formula & space group & case & method & remark & result \\
\hline
Sc$_{2}$Pd$_{2}$Ge & C2/c & copper at the palladium position (CuPd), site fraction 1/12 & DFT-PBEsol & - & density of states within about 0.4 eV of the Fermi level 0.571 states/eV per atom \\
SrMg$_{5}$In$_{6}$(0 1 0) slab & Cmmm & film thickness 21.2 Å & DFT-HSE06 & - & calculated band gap 0.0 eV \\
CaIn$_{2}$PbCl$_{6}$ & R3 & neutral interstitial indium (In$_{\mathrm{i}}$), pure-element reservoirs, 30-atom supercell & DFT-HSE06 & doubtful: it includes the strain energy of another functional's geometry & formation energy 1.4 eV \\
Cs$_{3}$Li$_{2}$Br$_{5}$ & Cm & selenium at the bromine position (SeBr) (3-fold site), site fraction 1/15 & r2SCAN+D4 & - & substitution energy 2.8 eV \\